Simulation summary

We ran r2SCAN+rVV10 on hydroxylated α-Al2O3(1-102), with 4.1 terminal OH and 4.1 bridging OH per nm², after adsorbing 0.8 HCl per nm² (1.22 nm^2 surface supercell) (remark: from a provisional projection; the starting surface has a lower form) and found that its mean ICOHP of the intact back bonds to O before the modification (surface Al bonded to 1 Cl of the added atoms) is -4.15 eV and its mean ICOHP of the intact back bonds to O after the modification (surface Al bonded to 1 Cl of the added atoms) is -4.42 eV.